compound	symmetry	case	theory	calculated VBM–CBM gap [eV]	expt.
Mo2Al3	I4/mmm, #139	-	AM05	0.00	-
CuF3 (copper(III) fluoride)	C2/m, #12	-	r2SCAN	1.57	-
CuAlS2 (copper aluminum disulfide)	P-4m2, #115	-	HSE06	2.80	CuAlS2 (chalcopyrite, I-42d): band gap = 3.49 eV (direct)
W (tungsten)	Cccm, #66	-	r2SCAN	0.00	W (Im-3m): band gap = 0 eV (a metal, no gap)
Fe	Fm-3m	+2.4% shear strain between [001] and [110]	PBEsol	0.00	unstrained Fe (phase not stated): band gap = 0 eV (a metal, no gap)
Sr2HfPtO6	C2/m	-	HSE03	3.23	-
Hf4Te5S	C2/m, #12	-	PBEsol	0.00	-
Na2Ba2UO2S4	P-1	+4.5% biaxial strain in the (001) plane	rSCAN	1.46	-